Calculated properties

TiMoN2 (space group P-6m2); WC; volume: 11 Å³ per atom